DFT results

LAK predicts that Cs$_2$KHSe$_2$O$_8$ (space group No. 12) (remark: doubtful) has a hole eff. mass (directional harmonic avg.) of 5.619 mₑ. LDA gives Y$_2$Sc$_4$Al$_3$InN$_{10}$ (space group No. 12) a hole eff. mass (directional harmonic avg.) of 0.506 mₑ.